Calculated properties

- Hg3MoO6 (P-1): r2SCAN+rVV10 E_form -1.1 eV per atom
- CsAuBiAs (C222_1): r2SCAN+rVV10 bulk modulus K 23 GPa
- V2IrB2 (P4/mbm): DFT-r2SCAN shear elastic modulus 161 GPa, modulus of elasticity 409 GPa
- 1T-FeI2: r2SCAN+rVV10 calculated density 5.44 g/cm^3, formation energy ΔEcp relative to the most competing phases 40 meV per atom, E_coh 2.92 eV per atom [experiment: density 5.32 g/cm³, cohesive energy 2.47 eV per atom (heats of formation)]
- HfTa3Se2 (P4mm): r2SCAN+rVV10 calculated band gap Eg 0.0 eV
- Ba2RhH5 (I4mm): DFT-HSE06 calculated band gap Eg 0.8 eV
- RbCuFeF7 (Pc): r2SCAN+U calculated density 4.05 g/cm^3, formation energy ΔEcp relative to the most competing phases -5 meV per atom
- Sm2MnFeO6 (P2_1/c): DFT-r2SCAN mean atomic volume 12 Å^3/atom
- MgTiTe2 (P-3m1): DFT-r2SCAN (remark: the magnetic order is undecided) maximum magnetic moment on an individual atom 1.50 μB, magnetization 0.00 T
- LiVF3 (R3c): r2SCAN+U magnetic moment per atom 0.6 μB per atom
- LaMgSnI (P-3m1): r2SCAN+rVV10 magnetic moment per atom 0.0 μB per atom
- Mn8CoGa (Pmn2_1): DFT-r2SCAN magnetic moment per atom 0.0 μB per atom